Calculated properties

| formula | symmetry | system | functional | remark | overall reaction energy per atom removed [eV] |
|---|---|---|---|---|---|
| CuCl in its bulk form | F-43m | etch reaction CuCl(s) + pyridine(g) → CuCl(py)(g) (py = pyridine) | ωB97M-V//r2SCAN+rVV10 | only r2SCAN+rVV10 has a lab check's verdict | 0.46 |
| CaO in its bulk form | Fm-3m | etch reaction CaO(s) + 2 CH3OH(g) → Ca(OCH3)2(g) + H2O(g) | HSE06-D3(BJ)//r2SCAN+rVV10 | only r2SCAN+rVV10 has a lab check's verdict | 2.94 |
| fluorinated rutile SnO₂(110) (9.3 F/nm²) | - | reaction Sn* + 4 F* + 3 NH3(g) → Sn vacancy + SnF(NH2)3(g) + 3 HF(g) at a top Sn atom (originally bonded to 5 O and 1 F), 1.29 nm² supercell | rev-vdW-DF2//r2SCAN+rVV10 | r2SCAN+rVV10 missed its lab check on which materials etch; sensitive to the slab's thickness | 6.01 |
| (100) surface of HfF₄ | - | reaction Hf* + 4 F* + 2 THF(g) → Hf vacancy + HfF4(THF)2(g) at a top Hf atom (originally bonded to 6 F), 1.52 nm² supercell | ωB97M-V//r2SCAN+rVV10 | not checked against measurements | 1.61 |
| (010) surface of YF₃ | - | reaction Y* + 3 F* + 3 HBr(g) → Y vacancy + YBr3(g) + 3 HF(g) at a top Y atom (originally bonded to 8 F), 1.66 nm² supercell | r2SCAN+rVV10 | this method missed its lab check on which materials etch | 6.54 |
| (110) surface of MgF₂ | - | reaction Mg* + 2 F* + 2 Zn(C2H5)2(g) → Mg vacancy + Mg(C2H5)2(g) + 2 ZnF(C2H5)(g) at a top Mg atom (originally bonded to 5 F), 1.58 nm² supercell | r2SCAN+rVV10 | this method missed its lab check on which materials etch | 8.20 |
| (01-12) surface of InF₃ | - | reaction In* + 3 F* + en(g) → In vacancy + InF3(en)(g) (en = ethylenediamine) at a top In atom (originally bonded to 6 F), 1.17 nm² supercell | r2SCAN+rVV10 | not checked against measurements | 2.78 |
| clean m-ZrO₂(-111) | - | reaction Zr* + 4 Htfac(g) → Zr vacancy holding 4 H + Zr(tfac)4(g) (tfac = trifluoroacetylacetonate) at a top Zr atom (originally bonded to 6 O), 1.33 nm² supercell | HSE06-D3(BJ)//r2SCAN+rVV10 | r2SCAN+rVV10 missed its lab check on which materials etch | -2.18 |
| bulk ZnCl2 | Pna21 | etch reaction ZnCl2(s) + H2O(g) → ZnCl(OH)(g) + HCl(g) | ωB97M-V//r2SCAN+rVV10 | only r2SCAN+rVV10 has a lab check's verdict | 2.56 |
| (001) surface of SnF₄ | - | reaction Sn* + 4 F* + 2 C2H6(g) → Sn vacancy + SnF2(C2H5)2(g) + 2 HF(g) at a top Sn atom (originally bonded to 6 F), 1.65 nm² supercell | r2SCAN+rVV10 | this method missed its lab check on which materials etch | 5.64 |
| TiO₂ in its bulk form | P42/mnm | etch reaction TiO2(s) + 4 CH3SH(g) → Ti(SCH3)4(g) + 2 H2O(g) | ωB97M-V//r2SCAN+rVV10 | only r2SCAN+rVV10 has a lab check's verdict | 2.75 |
| (111) surface of BaF₂ | - | reaction Ba* + 2 F* + NH3(g) → Ba vacancy + BaF2(NH3)(g) at a top Ba atom (originally bonded to 7 F), 1.48 nm² supercell | ωB97M-V//r2SCAN+rVV10 | not checked against measurements | 5.49 |
| CdF2(111) | - | reaction Cd* + 2 F* + NH3(g) → Cd vacancy + CdF2(NH3)(g) at a top Cd atom (originally bonded to 7 F), 1.50 nm² cell | HSE06-D3(BJ)//r2SCAN+rVV10 | not checked against measurements | 3.44 |
| bare (010) face of beta-phase Ga₂O₃ | - | reaction Ga* + 3 HCl(g) + 2 N2H4(g) → Ga vacancy holding 3 H + GaCl3(N2H4)2(g) at a top Ga atom (originally bonded to 3 O), 1.37 nm² supercell | rev-vdW-DF2//r2SCAN+rVV10 | not checked against measurements; the surface is metastable, as it has a lower form | -5.94 |
| Fe₂O₃ in its bulk form | R-3c | etch reaction 1/2 Fe2O3(s) + 3 HCOOH(g) → Fe(HCOO)3(g) + 1.5 H2O(g) | r2SCAN+rVV10 | the last uptake includes an O atom's return to its site | 0.92 |
| AgCl in its bulk form | Fm-3m | etch reaction AgCl(s) + H(Me2amd)(g) → Ag(Me2amd)(g) + HCl(g) (Me2amd = N,N'-dimethylacetamidinate) | r2SCAN+rVV10 | - | 3.57 |